Simulation summary

* Ce-alloyed polar Pca2₁ Hf0.5Zr0.5O2 with Ce on 6.25% of cation sites, Hf15Zr15Ce2O64 SQS (one configuration), (111) film strained biaxially by +1%, collective polarization reversal, anions crossing the cation planes, Pbcm-mediated: r2SCAN (remark: not checked against measurements) switching barrier 166.5 meV per formula unit, energy of the reversed state relative to the start, with the dopants left in place -3.1 meV per formula unit, spontaneous polarization (half the charge switched along c) 71.6 μC/cm²
* Co(0001) (clean surface), C atom (in C5O5W; bonded to O and W, and to 2 Co of the surface) of reacted W(CO)6 (split into C5O5W (on Co) and CO (on Co)), adsorption density 1.19 nm⁻²: r²SCAN on r²SCAN+rVV10 geometries (remark: other products may be lower) Bader charge of C (ground state) 0.49 e, Bader charge of C (with the core hole, counting its charge) -0.19 e, adsorbate's gain of Bader electrons with the core hole (which overstates the charge transfer) 1.06
* SiMe3(OMe) adsorbed on amorphous HfO2 with 6.7 OH per nm², molecularly adsorbed at 0.84 per nm²: RPBE-D3//r²SCAN+rVV10 (remark: not checked against measurements; one small patch, and a learned potential made the glass) adsorption energy (negative if bound) -1.14 eV
* sublimation reaction 2 CdI2(s) → Cd2I4(g), layered structure, space group P-3m1, 1 formula unit per primitive cell: rev-vdW-DF2 (remark: this method missed its lab check on differences between like compounds; probably too high, as the crystal has no thermal expansion or disorder) sublimation entropy at 298 K and 1 bar 224 J/(mol K)
* gas-phase dissociative electron attachment e⁻ + CNMe → NMe + C⁻, parent molecule: methyl isocyanide: r²SCAN-D4//ωB97X-D3(BJ) (remark: not checked against measurements) thermochemical threshold energy at 0 K 6.97 eV
* diamond cubic Si (Fd-3m), Zn on Si's site next to interstitial O, charge -1, spin 1/2, about Cs symmetry, nucleus: Si with 4 Si at 2.32 to 2.37 Å, 2.32 Å from the atom with the most spin, mean of 2 alike: r²SCAN on HSE06 geometries net spin on the atom (in its Voronoi cell) 0.029 electrons
* isolated Ir atom on a suspended pristine 1H-MoS2 monolayer: HSE06+rVV10 on r²SCAN+rVV10 geometries (remark: the same calculation in r2SCAN+rVV10 missed its lab check) binding energy (at its deepest site, against the free atom, positive if bound) 3.03 eV, energy relative to the free atom (at the transition state for passing through) -0.28 eV
* wurtzite Al0.75Sc0.25N with In on 2.08% of the cation sites, stress-free, one quasi-random Al35Sc12InN48 cell: HSE06 on r²SCAN+rVV10 geometries (remark: this method missed its lab check) calculated band gap (counting any defect levels) 4.84 eV